DFT results

Q: What does r²SCAN give for tetragonal Ni2HfGe2 (I4/mmm, tetragonal)?
A: The formation energy is -0.5 eV/atom.